## Pd2GeSi in Pmn21, #31
MACE-MPA-0 (machine-learned potential) results
average volume per atom: 15.5 A^3/atom

## InGaTe2, 2D sheet
PBEsol+D4 results
E_f: -0.15 eV atom⁻¹